With GGA-PBEsol, we obtain for the band of the N-H stretch of weakly hydrogen-bonded NH2 bonded to Hf and Si (the lower in wavenumber of 2 such; one mode per cell) at the reacting site after the step N-H* + Hf(NEtMe)4 → N-Hf(NEtMe)3* + HNEtMe on α-cristobalite SiO₂(101) slab bearing 4.9 NH₂ per square nanometer of surface (cell area 1.6 nm²) (remark: such values missed their lab check in r2SCAN+rVV10; one of several forms of this termination; the product may have lower forms) a harmonic frequency of 3085 cm^-1.